DFT results

Calculations on the reaction O-H* + Mo(NtBu)2(NMe2)2 → O-Mo(NtBu)(NHtBu)(NMe2)2* (Mo(NtBu)2(NMe2)2 = bis(tert-butylimido)bis(dimethylamido)molybdenum) on amorphous HfO2 with 6.7 OH per nm² (2.39 nm² cell, gas at 10 Pa) with transition-state theory on HSE06-D3(BJ)//r²SCAN+rVV10 (remark: r2SCAN+rVV10 missed its lab check on sticking probabilities; one patch of a glass that a learned potential made; with estimated vibrations) yield a log k (base 10, k in s⁻¹) for the surface reaction from the adsorbed state at 250 °C of 8.8. Calculations on the reaction Y(MeCp)3 → C18H20Y* + H* (by C-H scission, on the surface's metal atoms; Y(MeCp)3 = tris(methylcyclopentadienyl)yttrium) at a full inhibitor layer of butanethiol (bound by BuSH → C4H9S* + ½ H2; 5.6 per nm²) on bare TiN(100) (1.78 nm² cell) with optB88-vdW//r²SCAN+rVV10 (remark: not checked against measurements; from a constrained structure, not a true saddle; its electronic state is in doubt; the inhibitors move aside, over an unknown barrier; the reference layer relaxed to a lower form) yield an ETS − EIS, with the adsorbed state as initial state (IS) of 5.48 eV. Calculations on the reaction O-[C3H9Si]* + Y(MeCp)3 → O-Y(MeCp)2* + [C3H9Si]MeCp (Y(MeCp)3 = tris(methylcyclopentadienyl)yttrium) at a full inhibitor layer of (dimethylamino)trimethylsilane (bound by SiMe3(NMe2) + H* → SiC3H9* + C2H7N; 2.8 per nm²), less one molecule per cell, on amorphous SiO2 with 4.1 OH per nm² (1.45 nm² cell) with HSE06-D3(BJ)//r²SCAN+rVV10 (remark: not checked against measurements; one patch of a glass that a learned potential made; the slab has a lower form) yield a reaction energy to the adsorbed products, relative to the separated reactants of 0.37 eV and a ΔE, separated reactants → separated products of 0.19 eV. Calculations on the reaction Si2Cl6 → Si(SiCl3)Cl2* + Cl* at a full inhibitor layer of butanethiol (bound by BuSH → C4H9S* + ½ H2; 6.1 per nm²), less one molecule per cell, on bare W(110) (1.48 nm² cell) with rev-vdW-DF2//r²SCAN+rVV10 (remark: not checked against measurements; from a constrained structure, not a true saddle; the reference layer relaxed to a lower form; the top may be a constrained point on the way into the layer) yield an energy of the transition state with respect to the separated reactants of 0.58 eV, an ETS − EIS, with the adsorbed state as initial state (IS) of 1.04 eV and a shift of the transition-state energy by the inhibitor, inhibited less uninhibited surface, each at its best site of 1.15 eV. With optB88-vdW//r²SCAN+rVV10, we obtain for the reaction MoOCl3* + H2 → MoHOCl2* + HCl on amorphous Ta2O5 with 4.7 OH per nm², carrying the product of O-H* + MoOCl4 → O-MoOCl3* + HCl (surface cell area 1.27 nm²) (remark: not checked against measurements; one patch of a glass that a learned potential made; the precursor's own reaction is doubtful; the slab has a lower form) a reaction energy to the adsorbed products, relative to the separated reactants of 0.64 eV, a ΔE, separated reactants → separated products of 1.10 eV and a gaseous product desorption energy of 0.46 eV. Calculations on the reaction Ru(tmm)(CO)3 → Ru(tmm)(CO)2* + CO* (Ru(tmm)(CO)3 = tricarbonyl(trimethylenemethane)ruthenium) at a full inhibitor layer of pyridine (bound by pyridine → C5H4N* + ½ H2; 4.7 per nm²) on clean copper (111) surface (1.48 nm² periodic slab, gas held at 10 Pa) with transition-state theory on optB88-vdW//r²SCAN+rVV10 (remark: not checked against measurements; a higher saddle may lie on the way; a surface atom is drawn up, over an unknown barrier; an unconfirmed saddle; with estimated vibrations) yield a log k (base 10, k in s⁻¹) for the surface reaction from the adsorbed state at 250 °C of -11.1, a log10 of the reverse rate constant in s⁻¹ at 250 °C of 6.5 and a base-10 logarithm of the per-site forward rate in s⁻¹ at 250 °C, assuming no reverse reaction of -19.7. With r²SCAN+rVV10, we obtain for the reaction Cu(hfac)2 → Cu(hfac)* + hfac* (Cu(hfac)2 = bis(hexafluoroacetylacetonato)copper) on clean ruthenium (0001) surface (surface cell area 1.57 nm²) (remark: an unconfirmed saddle) a partial charge of the reacting Ru atom at the transition state from Bader analysis of 0.22 e and a partial charge of the reacting Cu atom at the transition state from Bader analysis of 0.59 e.